{"compound": "Cu3Al", "space_group": "Pmmn", "system": "(100) surface, 4.2 Å film", "method": "r2SCAN", "avg. NN distance rNN [Å]": 2.550, "vertical distance between the film's topmost and bottommost nuclei [Å]": 2.161, "shortest interatomic contact [Å]": 2.545}
{"compound": "wurtzite InP", "space_group": "P63mc", "system": "(10-10) surface, 10.9 Å film", "method": "PBE", "avg. NN distance rNN [Å]": 2.537, "vertical distance between the film's topmost and bottommost nuclei [Å]": 9.039, "shortest interatomic contact [Å]": 2.473}
{"compound": "ordered Ga0.5Al0.5N (100)", "space_group": "P-4m2, #115", "system": "d_slab = 4.7 Å", "method": "PBEsol", "avg. NN distance rNN [Å]": 1.849, "vertical distance between the film's topmost and bottommost nuclei [Å]": 3.223, "shortest interatomic contact [Å]": 1.794}
{"compound": "SnSi3CGe3", "space_group": "Cm", "system": "(010) surface, 3.8 Å film", "method": "PBE", "avg. NN distance rNN [Å]": 2.141, "vertical distance between the film's topmost and bottommost nuclei [Å]": 3.609, "shortest interatomic contact [Å]": 1.787}
{"compound": "ordered Mg0.75Zn0.25O (100)", "space_group": "I4/mmm, #139", "system": "d_slab = 8.5 Å", "method": "PBE", "avg. NN distance rNN [Å]": 2.114, "vertical distance between the film's topmost and bottommost nuclei [Å]": 6.547, "shortest interatomic contact [Å]": 2.093}
{"compound": "lithium bismuthate (11-20)", "space_group": "R-3c, #167", "system": "d_slab = 10.8 Å", "method": "PBEsol", "avg. NN distance rNN [Å]": 1.958, "vertical distance between the film's topmost and bottommost nuclei [Å]": 10.22, "shortest interatomic contact [Å]": 1.869}
{"compound": "intermetallic Fe2CoNi (100)", "space_group": "I4/mmm, #139", "system": "d_slab = 5.5 Å", "method": "PBE", "avg. NN distance rNN [Å]": 2.475, "vertical distance between the film's topmost and bottommost nuclei [Å]": 3.598, "shortest interatomic contact [Å]": 2.472}
{"compound": "MnP-type platinum monogermanide (010)", "space_group": "Pnma, #62", "system": "d_slab = 5.6 Å", "method": "PBEsol", "avg. NN distance rNN [Å]": 2.459, "vertical distance between the film's topmost and bottommost nuclei [Å]": 3.743, "shortest interatomic contact [Å]": 2.436}
{"compound": "intermetallic Co3Al4 (001)", "space_group": "C2/m, #12", "system": "d_slab = 13.5 Å", "method": "PBEsol", "avg. NN distance rNN [Å]": 2.364, "vertical distance between the film's topmost and bottommost nuclei [Å]": 11.90, "shortest interatomic contact [Å]": 2.329}
{"compound": "Li2PdO2", "space_group": "Immm", "system": "(010) surface, 5.7 Å film", "method": "PBE", "avg. NN distance rNN [Å]": 1.941, "vertical distance between the film's topmost and bottommost nuclei [Å]": 3.875, "shortest interatomic contact [Å]": 1.899}
{"compound": "intermetallic PdAuSn2 (11-20)", "space_group": "P-3m1, #164", "system": "d_slab = 6.4 Å", "method": "PBE", "avg. NN distance rNN [Å]": 2.730, "vertical distance between the film's topmost and bottommost nuclei [Å]": 4.123, "shortest interatomic contact [Å]": 2.670}
{"compound": "OsRuB4 (osmium ruthenium boride)", "space_group": "Pmm2, #25", "system": "(110) facet, d_slab = 12.2 Å", "method": "PBEsol", "avg. NN distance rNN [Å]": 1.909, "vertical distance between the film's topmost and bottommost nuclei [Å]": 10.51, "shortest interatomic contact [Å]": 1.750}
{"compound": "Sc3AlN4", "space_group": "R-3m", "system": "(11-20) surface, 7.8 Å film", "method": "PBE", "avg. NN distance rNN [Å]": 2.081, "vertical distance between the film's topmost and bottommost nuclei [Å]": 6.258, "shortest interatomic contact [Å]": 1.941}
{"compound": "anti-NiAs-type niobium mononitride (10-10)", "system": "d_slab = 7.7 Å", "method": "PBEsol", "avg. NN distance rNN [Å]": 2.137, "vertical distance between the film's topmost and bottommost nuclei [Å]": 6.402, "shortest interatomic contact [Å]": 2.109}
{"compound": "FeCoB2 (iron cobalt boride)", "space_group": "Amm2, #38", "system": "(010) facet, d_slab = 8.6 Å", "method": "PBE", "avg. NN distance rNN [Å]": 1.938, "vertical distance between the film's topmost and bottommost nuclei [Å]": 7.088, "shortest interatomic contact [Å]": 1.768}
{"compound": "TiNbSi4 (titanium niobium silicide)", "space_group": "F222, #22", "system": "(110) facet, d_slab = 8.3 Å", "method": "PBEsol", "avg. NN distance rNN [Å]": 2.517, "vertical distance between the film's topmost and bottommost nuclei [Å]": 7.215, "shortest interatomic contact [Å]": 2.485}
{"compound": "MgZnO2", "space_group": "I41/amd", "system": "(101) surface, 7.7 Å film", "method": "PBE", "avg. NN distance rNN [Å]": 2.034, "vertical distance between the film's topmost and bottommost nuclei [Å]": 6.623, "shortest interatomic contact [Å]": 1.991}
{"compound": "tetragonal rutile stannic oxide (100)", "system": "d_slab = 12.1 Å", "method": "r2SCAN", "avg. NN distance rNN [Å]": 2.039, "vertical distance between the film's topmost and bottommost nuclei [Å]": 11.67, "shortest interatomic contact [Å]": 2.004}
{"compound": "intermetallic MgAl2 (10-11)", "space_group": "P-3m1, #164", "system": "d_slab = 5.1 Å", "method": "PBEsol", "avg. NN distance rNN [Å]": 2.742, "vertical distance between the film's topmost and bottommost nuclei [Å]": 3.625, "shortest interatomic contact [Å]": 2.678}
{"compound": "tetragonal tungsten silicide (001)", "system": "d_slab = 15.6 Å", "method": "PBE", "avg. NN distance rNN [Å]": 2.582, "vertical distance between the film's topmost and bottommost nuclei [Å]": 14.28, "shortest interatomic contact [Å]": 2.547}
{"compound": "Cu3In2AlO6 (copper indium aluminum oxide)", "space_group": "C2/m, #12", "system": "(010) facet, d_slab = 14.4 Å", "method": "PBE", "avg. NN distance rNN [Å]": 1.915, "vertical distance between the film's topmost and bottommost nuclei [Å]": 12.62, "shortest interatomic contact [Å]": 1.842}
{"compound": "Au2Cu", "space_group": "P-3m1", "system": "(0001) surface, 13.2 Å film", "method": "PBEsol", "avg. NN distance rNN [Å]": 2.645, "vertical distance between the film's topmost and bottommost nuclei [Å]": 10.80, "shortest interatomic contact [Å]": 2.645}
{"compound": "L12 ScIn3", "space_group": "Pm-3m", "system": "(111) surface, 10.3 Å film", "method": "PBEsol", "avg. NN distance rNN [Å]": 3.061, "vertical distance between the film's topmost and bottommost nuclei [Å]": 8.117, "shortest interatomic contact [Å]": 3.012}
{"compound": "MgCuAl2", "system": "(001) film, about 7 Å thick, with Tl for the outermost Al", "method": "PBEsol", "avg. NN distance rNN [Å]": 2.638, "thickness between the outermost atoms [Å]": 7.431, "first-neighbor distance from a substitutional site to the film's host atoms [Å]": 2.928}
{"compound": "FeCl2", "space_group": "R-3m", "system": "sheet, 2 layers", "method": "rev-vdW-DF2", "avg. NN distance rNN [Å]": 2.449, "thickness between the outermost atoms [Å]": 8.725, "average layer-to-layer distance [Å]": 5.901}
{"compound": "Nb2WCN2", "space_group": "P3m1", "system": "(11-20) surface, 4.4 Å film", "method": "PBE", "avg. NN distance rNN [Å]": 2.092, "vertical distance between the film's topmost and bottommost nuclei [Å]": 2.862, "shortest interatomic contact [Å]": 2.025}
{"compound": "ordered Ga0.5Al0.5P0.5Sb0.5 (11-20)", "space_group": "R3m, #160", "system": "d_slab = 6.2 Å", "method": "PBE", "avg. NN distance rNN [Å]": 2.449, "vertical distance between the film's topmost and bottommost nuclei [Å]": 4.970, "shortest interatomic contact [Å]": 2.338}
{"compound": "VMoN2 (vanadium molybdenum nitride)", "space_group": "P-6m2, #187", "system": "(11-20) facet, d_slab = 5.7 Å", "method": "PBEsol", "avg. NN distance rNN [Å]": 1.978, "vertical distance between the film's topmost and bottommost nuclei [Å]": 4.232, "shortest interatomic contact [Å]": 1.899}
{"compound": "ordered WS1.5Se0.5", "space_group": "Pmc21, #26", "system": "2D slab, 1L", "method": "PBE+D3(BJ)", "avg. NN distance rNN [Å]": 2.429, "thickness between the outermost atoms [Å]": 3.311, "cell parameter a [Å]": 3.189, "cell length b [Å]": 5.517}
{"compound": "AgTlSe2", "space_group": "R3m", "system": "(11-20) surface, 8.7 Å film", "method": "PBEsol", "avg. NN distance rNN [Å]": 2.570, "vertical distance between the film's topmost and bottommost nuclei [Å]": 7.323, "shortest interatomic contact [Å]": 2.508}
{"compound": "CuSbS2", "space_group": "Pmn21", "system": "(100) surface, 3.9 Å film", "method": "PBEsol", "avg. NN distance rNN [Å]": 2.345, "vertical distance between the film's topmost and bottommost nuclei [Å]": 2.417, "shortest interatomic contact [Å]": 2.188}
{"compound": "ordered Ge0.5Si0.5O2 (100)", "space_group": "Pmn21, #31", "system": "d_slab = 5.6 Å", "method": "PBEsol", "avg. NN distance rNN [Å]": 1.725, "vertical distance between the film's topmost and bottommost nuclei [Å]": 5.944, "shortest interatomic contact [Å]": 1.680}